Ba2 K1 Nb3 O10 (space group Amm2) by DFT-r2SCAN → crystal density 5.13 g/cm³, cohesive energy (E_coh) 6.33 eV/atom